HSE predicts that orthorhombic Ag₅PO₄F₂ (Amm2) (-1.5% uniaxial strain along [100]) has a V/N of 14.5 Å³/atom.

r²SCAN+D3(BJ) gives ZrMo2Se8 (P-3m1) a cell parameter a of 7.569 Å, a lattice constant c of 6.318 Å, a crystallographic density Dx of 4.846 g cm⁻³ and a mean nearest-neighbour distance of 2.325 Å.

SevenNet-0 (machine-learned potential) gives tetragonal TiNi₄Al₅ (P4/mmm) (+1% biaxial strain in the (001) plane) an energy difference ΔE with respect to the unstrained lattice of 0.729 meV/atom and a ⟨σ∥⟩ (tension positive) of 0.912 GPa.

GGA-PBEsol gives monoclinic LuSc₂InN₄ (P2/m) a lowest zone-center optical phonon frequency (negative if imaginary) of 108.6 cm-1.

rev-vdW-DF2 gives Hf2Ta2SSe7 (P3m1) a V/N of 22.8 Å³/atom.

BEEF-vdW gives hexagonal VSn₂ (P6₂22) a density of states N(E) averaged over approximately EF ± 0.2 eV of 0.650 states/eV per atom, a spin polarization near EF of 14.41 %, a largest single-site spin moment (m_max) of 0.915 μ_B and an energy difference ΔE with respect to the P6422 phase of 0.00 meV/atom.

HSE06+D3(BJ) predicts that triclinic C₁₈H₁₀S₄ (P1̄) has a calculated lowest direct bandgap of 1.724 eV.

r²SCAN gives ScPtCuSn (F-43m) a crystallographic density Dx of 10.30 g cm⁻³, a mean nearest-neighbour distance of 2.807 Å, a cell parameter a of 6.483 Å and a mean Pt-site bond distance (CN = 8) of 2.807 Å.